Calculated properties

With DFT (LDA), we obtain for the (101) surface of Au2In (space group I4/mcm) (9.1 Å film) (remark: doubtful: it includes the strain energy of another functional's geometry) a surface energy γ of 1.12 J/m^2.
Calculations on the (001) surface of TaW2Mo8 (space group C2/m) (11.9 Å film) with r2SCAN+SOC (remark: doubtful: it includes the strain energy of another functional's geometry) yield a surface energy γ of 3.50 J/m^2.
Calculations on the (001) surface of Ag4Cu (space group C2/m) (11.4 Å film) with DFT (PBEsol) yield a surface energy γ of 1.20 J/m^2.
With SevenNet-0 (machine-learned potential), we obtain for the (0 1 0) face of FeCo5 (space group Cmmm, No. 65) (thickness t = 10.5 Å) a surface energy γ of 2.07 J/m^2.
Calculations on the (0 0 1) face of chromium tetraboride (space group Pnnm, No. 58) (thickness t = 5.7 Å) with DFT (PBEsol) yield a surface energy γ of 3.49 J/m^2.
With PET-OMat-S (machine-learned potential), we obtain for the (1 1 0) face of Nb2Al3 (space group C2/m, No. 12) (thickness t = 9.7 Å) a surface energy γ of 2.10 J/m^2.
With LAK, we obtain for the (11-20) face of lithium sulphide (space group P6_3/mmc, No. 194) (thickness t = 5.8 Å) (remark: doubtful: it includes the strain energy of another functional's geometry) a surface energy γ of 0.55 J/m^2.
With hybrid DFT (HSE06), we obtain for the (0 0 1) face of RhSbS (space group P2_13, No. 198) (thickness t = 12.0 Å) a surface energy γ of 1.08 J/m^2.
Calculations on the (11-20) face of RbWCl6 (space group R-3m, No. 166) (thickness t = 14.2 Å) with r2SCAN+SOC (remark: doubtful: it includes the strain energy of another functional's geometry) yield a surface energy γ of 0.06 J/m^2.
Calculations on the (0 0 1) face of Ti8ZnSb2 (space group C2/m, No. 12) (thickness t = 12.7 Å) with DFT (r2SCAN) yield a surface energy γ of 1.50 J/m^2.
Calculations on the (11-20) surface of kotulskite (PdTe) (space group P63/mmc) (8.3 Å film) with HSE12s (remark: doubtful: it includes the strain energy of another functional's geometry) yield a surface energy γ of 0.45 J/m^2.
With hybrid DFT (HSE06), we obtain for the (110) surface of MgRuNiAl (space group F-43m) (16.8 Å film) (remark: doubtful: it includes the strain energy of another functional's geometry) a surface energy γ of 1.98 J/m^2.
Calculations on the (11-20) face of Pt2AuCu (space group P6_3/mmc, No. 194) (thickness t = 5.5 Å) with PET-MAD-S 1.6 (machine-learned potential) yield a surface energy γ of 1.87 J/m^2.
With DFT (PBEsol), we obtain for the (1 0 0) face of ordered In0.5Al0.5Se (space group P-1, No. 2) (thickness t = 4.9 Å) a surface energy γ of 0.16 J/m^2.
Calculations on the (11-20) face of YPtP (space group P-6m2, No. 187) (thickness t = 6.1 Å) with DFT (r2SCAN) yield a surface energy γ of 1.50 J/m^2.
With DFT (PBEsol), we obtain for the (100) surface of In2AlAs3 (space group C2) (18.9 Å film) a surface energy γ of 0.67 J/m^2.
With r2SCAN+SOC, we obtain for the (11-20) face of Pb3SnS3Se (space group R3m, No. 160) (thickness t = 10.4 Å) (remark: doubtful: it includes the strain energy of another functional's geometry) a surface energy γ of 0.31 J/m^2.
Calculations on the (0 1 0) face of Sc2HfNiCu2Al3 (space group Amm2, No. 38) (thickness t = 6.0 Å) with mBEEF (remark: doubtful: it includes the strain energy of another functional's geometry) yield a surface energy γ of 1.75 J/m^2.
With HISS+SOC, we obtain for the (010) surface of La2AlSi (space group Amm2) (6.7 Å film) (remark: doubtful: it includes the strain energy of another functional's geometry) a surface energy γ of 1.24 J/m^2.
Calculations on the (11-20) face of RbScTe2 (space group P6_3/mmc, No. 194) (thickness t = 8.5 Å) with r2SCAN+D3(BJ) yield a surface energy γ of 0.47 J/m^2.
With DFT (r2SCAN), we obtain for the (0 1 0) face of TaNiGe (space group Pnma, No. 62) (thickness t = 3.7 Å) a surface energy γ of 2.07 J/m^2.
Calculations on the (10-10) face of LaPd2Ga (space group P6_3/mmc, No. 194) (thickness t = 7.6 Å) with MACE-MPA-0 (machine-learned potential) yield a surface energy γ of 1.22 J/m^2.
With hybrid DFT (HSE06), we obtain for the (0 1 0) face of NbVC (space group C2/m, No. 12) (thickness t = 9.0 Å) (remark: doubtful: it includes the strain energy of another functional's geometry) a surface energy γ of 3.17 J/m^2.
Calculations on the (1 0 1) face of Sr5AgZn4 (space group P4/mmm, No. 123) (thickness t = 3.7 Å) with DFT (r2SCAN) yield a surface energy γ of 0.71 J/m^2.